Calculated properties

Formula & Space group & System & Method & Remark & Result \\
\hline
the aqueous cleavage of the Ge-Ge bond of GeH2(OH)-GeH3 (a cluster model of germanium) by F⁻ with NH4⁺ & - & 3 further explicit waters, etchant at 1 mol/L, its parts already together, an alternative to the lowest path found, direct path with no adduct & ωB97M-V/SMD//B3LYP-D4 & this method missed its lab check; ωB97M-V's barriers for Ge and SiGe are far above those from measured etch rates & Gibbs energy of activation at 25 °C taken as the largest increase from the reactants or any preceding minimum 125.6 kJ mol⁻¹ \\
bixbyite indium oxide & No. 206 & O interstitial next to W incorporated on the In sublattice, charge +3, C1 symmetry, further mode above the host's phonon bands: the 3rd highest of 3, largest on an O with 4 In as neighbours & r2SCAN & - & harmonic frequency 642 1/cm \\
sapphire (alumina) & - & Hg incorporated on the Al sublattice, charge 0, spin 1/2, about C1 symmetry, nucleus: O with 3 Al at 1.87 to 2.02 Å and 1 Hg at 2.20 Å, with the most spin & PBEsol on HSE06 geometries & - & ¹⁷O isotropic hyperfine coupling constant -41.2 MHz; axial component of the ¹⁷O hyperfine tensor, (A∥ − A$_{iso}$)/2 -36.1 MHz; ¹⁷O quadrupolar coupling constant C$_Q$ -3.80 MHz; Voronoi atomic spin population ρ 0.219 electrons \\
nickel trialuminide & No. 62 & cementite-type structure, axes c < a < b, in tension along [001], other stresses relaxed & RPBE & not checked against measurements & engineering strain corresponding to the ideal tensile strength 15 % \\
hydroxylated (001) surface of monoclinic HfO$_2$ with 7.6 bridging OH groups per nm² & - & C atom (in C5H5Mg; bonded to H, 2 C and Mg; one of 5 alike) of the adsorbed product of the step O-H* + MgCp2 → O-Mg(C5H5)* + CpH, coverage 0.95 per nm² & r2SCAN on r2SCAN+rVV10 geometries & the product may have lower forms & Bader effective charge of carbon in the ground state -0.17 e; Bader charge of C with the core hole (hole charge included) -1.27 e; Bader electron gain ΔN of the adsorbate in response to core ionization (overestimates the transferred charge) 0.10; difference between the highest and lowest initial-state C 1s shifts of like atoms 0.08 eV \\
Ge vacancy near the SiO$_2$/Si$_{0.75}$Ge$_{0.25}$(110) interface (Si$_{0.75}$Ge$_{0.25}$ strained to Si) & - & 2.9 Å into the Si0.75Ge0.25 from interface 1, at a site bonded to 1 Ge + 3 Si & TASK & one site in one model; one charge is only metastable; the defect moves or rebonds away from this site; a nearby site is lower; a lower state of another sort isn't counted; not converged with the cell's size; the same calculation in HSE06 missed its lab check & ε(+2/+1) − E$_{VBM}$, Si$_{0.75}$Ge$_{0.25}$ -0.38 eV \\
monoclinic ZrO2 & P21/c & N on O's site, on the O site with 3 Zr neighbours at a mean 2.09 Å, net spin 1 μB at charge +4 and 0 μB at charge +3, in a metastable form at charge +4 & DD-r2SCAN & it has rearranged away from the named sites; one charge is never the lowest (negative U); the spin is unsure & (3+/4+) CTL above the VBM 1.82 eV; (3+/4+) CTL below the CBM 4.19 eV \\
In-Zn-O in the amorphous phase (In:Zn at. ratio 1:1) & - & O atom (bonded to 3 In and 1 Zn; 3.05 Å from the defect) at an O vacancy (charge 0; the missing O was bonded to 2 In and 2 Zn; nearest metals Zn at 1.7 Å, In at 1.8 Å, In at 2.1 Å, Zn at 2.3 Å and Zn at 3.0 Å) & r2SCAN & not checked against measurements; a learned potential made the glass; with the core hole its sign may differ & initial-state chemical shift of the O 1s binding energy from its mean in the defect-free film 0.09 eV; O 1s binding energy shift without final-state effects, relative to the same atom in the absence of the defect 0.13 eV \\
4-atom Co cluster on clean Si(100), p(2×2) asymmetric-dimer reconstruction & - & lowest form found, unreacted with the surface & HSE06+D3(BJ)//r2SCAN+rVV10 & the same calculation in r2SCAN+rVV10 missed its lab check; an atom lies within the surface; the intact adatom is only metastable; rests on an intact structure that is metastable against reacting with the surface; its magnetic state differs between methods; the flat form isn't level & E$_b$ = [n E$_{adatom}$/slab − E$_{cluster}$/slab − (n − 1) E$_{slab}$]/n 1.00 eV \\
CaF2 & Fm-3m & Cd migration by the vacancy mechanism, path: the lowest for long-range travel, on Ca's site, paired with a vacancy of Ca, charge -2 & r2SCAN & not checked against measurements & migration energy 2.15 eV \\
α-cristobalite SiO$_2$(101) with a single-silanol density of 4.9 nm⁻² & - & band of the Si-O stretch of OH bonded to Si (mixed with the bend of OH bonded to Si; motion of the slab's own bonds; 5 modes per cell) at the reacting site before the step O-H* + Ir(EtCp)(cod) → O-Ir(cod)* + EtCpH (cod = 1,5-cyclooctadiene), 1.6 nm² cell & PBEsol & not checked against measurements & IR band intensity per simulation cell (electric field along the surface normal) 300 km/mol \\
reaction HBr* → Br* + H* on Sc/Si-terminated ScSi(010) (axes c < a < b) & - & - & harmonic transition-state theory on RPBE//rev-vdW-DF2 & the saddle is mainly another motion than the bond's breaking & log10(k$_1$/s⁻¹), forward step, T = 200 °C 12.0; log10(k$_1$/s⁻¹), forward step, T = 300 °C 12.1; log10(k$_1$/s⁻¹), forward step, T = 400 °C 12.2; log10 k$_b$ (s⁻¹ per site, unit coverages) at 300 °C -10.5; log10 of the reactive sticking coefficient at 300 °C -2.2 \\
cuprite cuprous oxide & - & N incorporated on the O sublattice next to N incorporated on the O sublattice, in its lowest form at each charge & HSE06 & the supercell may bias an open shell's anisotropy; not checked against measurements & P$_{min}$ (q = -1, E$_F$ at VBM), lowest principal value of the elastic dipole tensor P$_{ij}$ (P > 0 for expansion) -4.1 eV; middle of the three eigenvalues of the elastic dipole P, charge state q = -1, Fermi level pinned at the VBM, P > 0 for expansion -2.4 eV; largest eigenvalue of the defect force-dipole tensor at charge -1, with the Fermi level at the valence band edge (positive when the defect expands the lattice) -2.4 eV \\
interstitial O atom in the subsurface layers of the Ni/Si-terminated NiSi(010) slab & - & axes b < a < c, the most weakly bound atom of an adsorbed layer of 10.4 O atoms/nm² (6 per cell), with the others left on the surface, most stable site 2.15 to 4.3 Å deep & r2SCAN+rVV10 on rescaled rev-vdW-DF2 geometries & the same calculation in rev-vdW-DF2 missed its lab check on pure metals & relative energy (on-surface oxygen taken as zero) 3.27 eV \\
amorphous La2Si2O7 & - & reaction Si-O + NH3 → Si-NH2 + H-O of one molecule with one Si-O bond, at one 1.63 Å bond picked for a low transition state, with the attacked Si bonded to 4 O, and the leaving O to 1 Si and 2 La at angles of 100° and 130° to the bond & transition-state theory on r2SCAN+rVV10 & not checked against measurements; a learned potential made the glass; other bonds change too; the highest of 3 saddles; includes the molecule's move from another atom, where it may react more easily; rough, as the saddle's unstable mode wasn't resolved; no tunnelling or back reaction & log10 of the pre-exponential factor in s⁻¹ at 25 °C, including the zero-point contribution 13.2; log10 of the pre-exponential factor in s⁻¹ at 400 °C, including the zero-point contribution 12.8; log10 of the pre-exponential factor in s⁻¹ at 900 °C, including the zero-point contribution 12.8 \\
boron nitride & - & recoiling B atom, hexagonal BN structure, bonded to 3 N, 192-atom cell at 0 K, at r2SCAN+rVV10's lattice, kicked along [0.37 -1 0.63 0.62], 58° from pointing at a bonded neighbour, on a line that passes 0.6 Å from the N atom 4.1 Å ahead, one trajectory after a recoil of 39.1 eV & r2SCAN molecular dynamics & - & kinetic energy of the primary knock-on atom at 22.89 fs 1.72 eV; kinetic energy of the primary knock-on atom at 35.22 fs 1.88 eV; kinetic energy of the primary knock-on atom at 51.01 fs 1.80 eV; kinetic energy of the primary knock-on atom at 77.38 fs 0.63 eV; kinetic energy of the primary knock-on atom at 114.76 fs 0.23 eV; kinetic energy of the primary knock-on atom at 171.68 fs 0.04 eV \\